Calculated properties

monoclinic HfO2 in P21/c, Nb on Hf's site next to interstitial H, charge -1, spin 1/2, about C1 symmetry, nucleus: Hf with 7 O at 2.07 to 2.26 Å, 3.5 Å from the atom with the most spin
functional: HSE06
remark: hardly checked against measurements for such a metal; the isotropic part lacks core polarization
isotropic hyperfine coupling constant of ¹⁷⁷Hf: 7.33 MHz
¹⁷⁷Hf dipolar HFC A_dip (A∥ = A_iso + 2A_dip): -0.19 MHz